DFT results

crystal; space group; method; B_0 [GPa]
LaIr₂In₂; I4/mmm, no. 139; PET-MAD-S 1.6 (machine-learned potential); 112
La5PtZn4; P4/mmm; PBEsol; 59